First-principles data

α-cristobalite SiO2(101) surface with 4.9 single silanol groups per nm², adsorbed product of the step O-SiH(NMe2)2* + H → O-SiH(NMe2)(NMeCH2)* + H2 (earlier: SiH(NMe2)3 binds at O-H and loses NMe2 as HNMe2), coverage 0.61 per nm² by r²SCAN on r²SCAN+rVV10 geometries (remark: the product may have lower forms) -> vacuum level (VL) shift due to the adsorbate, referenced to the adsorbate-free surface -0.50 eV
2×1-reconstructed Si(100) slab with both atoms of every dimer singly Cl-terminated, reacted CF3COOH (inserted into a surface Si-Si bond), coverage 0.85 per nm² by r²SCAN on r²SCAN+rVV10 geometries (remark: other products may be lower) -> vacuum level (VL) shift due to the adsorbate, referenced to the adsorbate-free surface -0.10 eV
surface-hydroxylated (0001) α-Al2O3 (areal density of bridging OH = 15.3 nm⁻²), adsorbed product of the step O-H* + GaEt3 → O-GaEt2* + C2H6, coverage 0.73 per nm² by r²SCAN on r²SCAN+rVV10 geometries (remark: the product may have lower forms) -> vacuum level (VL) shift due to the adsorbate, referenced to the adsorbate-free surface 0.60 eV
hydroxylated (001) surface of monoclinic HfO2 with 7.6 bridging OH groups per nm², adsorbed product of the step O-Hf(NEtMe)3* + H2O → O-Hf(NEtMe)2(OH)* + HNEtMe (earlier: Hf(NEtMe)4 binds at O-H and loses NEtMe as HNEtMe), coverage 0.95 per nm² by r²SCAN on r²SCAN+rVV10 geometries (remark: the product may have lower forms) -> vacuum level (VL) shift due to the adsorbate, referenced to the adsorbate-free surface -0.39 eV